| formula | symmetry | system | functional | remark | ¹¹⁵In nuclear quadrupole coupling constant [MHz] | asymmetry parameter of the electric-field-gradient (EFG) tensor |
|---|---|---|---|---|---|---|
| bixbyite In2O3 | Ia-3 | vacancy of In, charge +2, spin 3/2, on the In site with 6 O at a mean 2.19 Å, about C2 symmetry, nucleus: In with 6 O at 2.15 to 2.24 Å, 4.79 Å from the atom with the most spin | HSE | a lower, rearranged state exists; the state is in doubt; the ground state is unsure; the sign means little, as η is near 1 | -81.2 | 0.93 |